According to BEEF-vdW, NiCo₂CrN [P4/mmm, No. 123] has a net spin moment of 1.0 μB per atom.

At the PBEsol level, MgZn2S3 [C2221] shows a ΔE vs. I4̄m2 order of -1.021 meV atom⁻¹.

According to r2SCAN, Co₄Sc₅Sb [P4/mmm, No. 123] has a D(E) averaged from about 0.2 eV below to about 0.2 eV above E_F of 0.421 states/eV per atom, a spin polarisation in the vicinity of the Fermi level of 12.94 % and a maximum spin magnetic moment on a single atom of 1.278 Bohr magnetons.

At the PBEsol level, HgMn₅Se₃Te₃ [P3m1, No. 156] shows an enthalpy of formation of 0.0 eV per atom.

According to MACE-MPA-0 (machine-learned potential), Ag4Sn [C2/m] (remark: doubtful) has a cell volume per atom of 19 Å³/atom.

According to PBEsol, YbCsBr₃ [Pm3̄m, No. 221] (remark: doubtful: two programs disagree under PBEsol) has an enthalpy of formation of -2.2 eV per atom.

At the LDA level, BaInSiF [P4/nmm] shows a cell volume per atom of 22 Å³/atom.

According to CHGNet 0.3.0 (machine-learned potential), CdLi₂SiS₂Se₂ [Cc, No. 9] (+0.75% (001) biaxial strain) has an E_strain of 0.304 meV atom⁻¹ and an average in-plane normal stress (+ tensile, − compressive) of 0.235 GPa.